Compound, Symmetry, Functional, Remark, Magnetic moment per atom [Bohr magnetons per atom]
half-Heusler MgCuBi, F-43m, PBE, -, 0.00
CaAlSiN3, Cc, r2SCAN, -, 0.00
antifluorite Rh2P, -, PBE, -, 0.00
V3GaB5, P-3m1, r2SCAN, -, 0.00
ScGa2, P6/mmm, r2SCAN, -, 0.00
SrPd6Bi, P4/mmm, r2SCAN, -, 0.00
Ba3Tb8CdPd4O20, I4, r2SCAN, 4f moments left out, 0.00
Ru2RhP2, P-3m1, r2SCAN, -, 0.00
KSrVO4, Pnma, r2SCAN, -, 0.00
AsF5, P6_3/mmc, optB86b-vdW, -, 0.00
Ca2NdMg4Ge4, Immm, r2SCAN, 4f moments left out, 0.00
Rb5TeCl3, R3m, r2SCAN+rVV10, -, 0.00
Rb2Re3Se6, C2/c, r2SCAN, -, 0.00
KAlF4, P4/mbm, r2SCAN, -, 0.00
ZrRhGa, Pnma, PBEsol, -, 0.00
La2BiI2, P-3m1, rev-vdW-DF2, -, 0.00
RbI7, P2_1/c, r2SCAN+rVV10, -, 0.00
Fe3CdAlB3, Cmcm, r2SCAN, the magnetic order is undecided, 0.00
GaP, -, r2SCAN, -, 0.00
ThOs, Cmcm, r2SCAN+rVV10, -, 0.00
YRhCu4, F-43m, r2SCAN, -, 0.00
Hf2IrAl3, R-3m, r2SCAN, -, 0.00
hexagonal V2N, -, r2SCAN, -, 0.00
CoRh3Ir2P3, Imm2, PBEsol, -, 0.00
Gd7Y3Pd6, P-62m, r2SCAN, -, 0.00
BaCaYAlPo5, Cmc21, r2SCAN, -, 0.00
Cs4RbF5, I4/m, r2SCAN, -, 0.00
NaLiTa2O6, R3, r2SCAN, -, 0.00
BeInF5, P-1, r2SCAN+rVV10, -, 0.00
AgTaO3, R-3c, r2SCAN, -, 0.00
Lu3Mg2Sb3O14, R-3m, r2SCAN, -, 0.00
Cu3SnS4, P-43m, r2SCAN, -, 0.00